{"compound": "β-Si3N4(0001) with surface group densities of 6.0 nm⁻² for NH2 and 6.0 nm⁻² for NH", "system": "etch step (*N)2(*NH)Ti(NH2) + HF(g) → (*N)2(*NH)TiF + NH3(g) (HF replacing NH2; Ti in place of the reacting Si atom), in-plane cell area of 1.50 nm²", "method": "r2SCAN+rVV10", "zero-point correction to the reaction energy (from the separated reactants to the separated products) [eV]": 0.07}
{"compound": "F-terminated m-HfO2(-111) (18.3 F nm⁻²)", "system": "ligand transfer F* + HBr → Br* + HF, which hands Br to a top Hf atom (originally bonded to 5 F and 3 O), cell area 1.31 nm²", "method": "r2SCAN+rVV10", "remark": "a surface atom is also pulled from its site; other bonds change too; the product has a lower form; the starting site has a lower form; the surface is metastable, as it has a lower form", "zero-point correction to the reaction energy (from the separated reactants to the separated products) [eV]": 0.04}
{"compound": "otherwise Cl-covered Si(001)-2×1 with rebonded SB steps", "system": "reaction Br* + H* → HBr(g) (recombinative desorption) at two neighbouring rebonded atoms at a step's foot (Ge-Br and Ge-H), 4.73 nm² cell", "method": "r2SCAN+rVV10", "zero-point correction to the reaction energy (to the separated products) [eV]": -0.07}
{"compound": "Na2Si2O5 (amorphous)", "system": "reaction Na-O + HF → Na-F + H-O of one molecule with one Na-O bond, at one 2.39 Å bond picked as typical, with the attacked Na bonded to 4 O, and the leaving O to 1 Si and 5 Na at angles of 80°, 81°, 105°, 117° and 155° to the bond", "method": "r2SCAN+rVV10", "remark": "a learned potential made the glass; other bonds change too; the molecule falls apart with no barrier", "zero-point correction to the reaction energy (from the free gas and the empty glass) [eV]": 0.09}
{"compound": "hydroxylated hexagonal La2O3(0001) surface with 10.0 OH/nm²", "system": "reaction OH* + H2S → SH* + H2O (surface group's replacement), surface supercell of 1.20 nm²", "method": "r2SCAN+rVV10", "remark": "the product isn't quite the equation's", "zero-point correction to the reaction energy (from the separated reactants to the separated products) [eV]": 0.06}
{"compound": "hydrogen-passivated germanium (001) surface with 2×1 periodicity", "system": "reaction H(g) + H* → H2(g) (abstraction by a radical) at a surface Sn atom next to Ge, surface supercell of 2.56 nm²", "method": "r2SCAN+rVV10", "zero-point correction to the reaction energy (from the separated reactants to the separated products) [eV]": 0.10}
{"compound": "bare Ni(100)", "system": "etch step CCl4(g) → CCl (on 4 Ni) + 3 Cl (each on 4 Ni) (CCl4 breaking its C-Cl bond), 0.96 nm² cell", "method": "r2SCAN+rVV10", "zero-point correction to the reaction energy (from the separated reactants to the product) [eV]": -0.03}
{"compound": "Hf2Si2O5N2 (amorphous)", "system": "reaction Hf-O + HCl → Hf-Cl + H-O of one molecule with one Hf-O bond, one typical bond, r = 1.97 Å, θ(Hf–O–Hf) = 132°, nearest neighbors of attacked Hf: 4 O and 2 N, of leaving O: 2 Hf", "method": "r2SCAN+rVV10", "remark": "a learned potential made the glass; other bonds change too; the molecule falls apart with no barrier; the attacked bond doesn't fully break", "zero-point correction to the reaction energy (from the free gas and the empty glass) [eV]": 0.15}
{"compound": "InN(0001) with H background coverage around the reaction site", "system": "reaction C2H5* + H* → C2H6(g) (recombinative desorption) at two neighbouring top atoms (In-C2H5 and In-H), three out of four top-layer atoms carry H, 1.30 nm² simulation cell", "method": "r2SCAN+rVV10", "remark": "its electronic state is in doubt", "zero-point correction to the reaction energy (to the separated products) [eV]": 0.10}
{"compound": "TeO2 (amorphous)", "system": "reaction Te-O + HF → Te-F + H-O of one molecule with one Te-O bond, for cleavage of one 2.13 Å bond selected for a low transition-state energy, where the attacked Te has 4 O neighbors and the departing O has 2 Te neighbors, with an Te–O–Te angle of 112°", "method": "r2SCAN+rVV10", "remark": "a learned potential made the glass; the molecule splits at another bond first", "zero-point correction to the reaction energy (from the free gas and the empty glass) [eV]": 0.10}